We ran GGA-PBEsol on MgZn2Se2Te in P3m1 and found that its bulk modulus is 53 GPa.